When the complex formed by Cd at the Ga position and Mg at the Ga position (Cd_{Ga}–Mg_{Ga}) in wurtzite GaN (space group P63mc) (lowest-energy configuration for each charge state) is calculated with r2SCAN (remark: the pair may not be bound; not checked against measurements), the lowest eigenvalue of the elastic dipole tensor in charge state -2, with the Fermi level at the VBM (positive for lattice expansion) is 13.3 eV, the elastic dipole tensor, middle principal component, q = -2, E_F at VBM, positive if the defect expands the lattice is 13.6 eV and the elastic dipole tensor, max. principal value (q = -2, E_F at VBM, > 0 for expansion) is 17.0 eV.